Computed values

According to AMSET in r2SCAN with spin-orbit coupling, BaSrO2 (space group P63/mmc) (temperature: 300, carriers: holes, doping: 19) has a Seebeck coefficient calculated with AMSET at room temperature and a hole concentration of 10¹⁹ cm⁻³ of 361 uV/K.